DFT results

compound  space group  system  theory  remark  result
harmunite (CaFe₂O₄)  -  (101) facet, terminated by O (out of FeO), with O, Fe (out of FeO) and Ca beneath, from the bulk band edges  r²SCAN+U  -  E_vac − E_CBM 4.68 eV
LaGeBO₅  No. 144  V_La  HSE06  further charges may be stable  (+/-) defect level above the top of the valence band 1.42 eV; (+/-) defect level below the bottom of the conduction band 4.67 eV; (-/3-) defect level above the top of the valence band 1.93 eV; (-/3-) defect level below the bottom of the conduction band 4.16 eV
Ca₆Ni₂Ag  No. 71  V_Ca×, Ca-rich growth conditions, 8l position at fractional coordinates 0, 0.3, 0.22  r2SCAN  -  formation energy 1.17 eV
(001)-oriented AgAl₃As₂Te₂ surface  No. 115  terminated by a half-occupied layer of Ag, with Te beneath  r²SCAN+rVV10  -  scalar surface stress ½ Tr f (positive if tensile) -0.8 N/m